Computed values

1. NaMoSO [R3m], (0001) in-plane biaxial strain of +2%, no out-of-plane cell relaxation: r2SCAN+D3(BJ)-ATM near-Fermi-level density of states (DOS, window half-width ≈ 0.2 eV) 0.418 states/eV per atom, average Fermi velocity 4.557 10⁵ m/s, energy relative to the unstrained structure 8.644 meV atom⁻¹, average in-plane normal stress (+ tensile, − compressive) 4.893 GPa